- Co on Mo's site beside a vacancy of Te in free-standing monolayer 2H-MoTe2: r2SCAN+rVV10 (remark: a lower bound, as the guest's own compounds aren't counted; not checked against measurements) formation energy when neutral (Mo-rich, with Co from hcp Co) 2.84 eV, formation energy when neutral (Te-rich, with Co from hcp Co) 2.51 eV